compound, space group, theory, result
ordered Hf₀.₅Zr₀.₅TaNb, Cm, DFT (r2SCAN), average bond length from Zr to its 14 closest atoms 3.126 Å
Ir₆Zr₂HfSc₃, Cmmm, DFT (r2SCAN), average bond length from Zr to its 14 closest atoms 3.008 Å
ordered Hf₀.₂₅Zr₀.₇₅PdGe, Cm, DFT (r2SCAN), average bond length from Zr to its 14 closest atoms 3.050 Å; average bond length from Hf to its 14 closest atoms 3.041 Å
Au₂TaNbZr, Cmcm, DFT (r2SCAN), average bond length from Zr to its 14 closest atoms 3.085 Å
Au₄Ta₂Nb₃Zr, Amm2, DFT (r2SCAN), average bond length from Zr to its 14 closest atoms 3.072 Å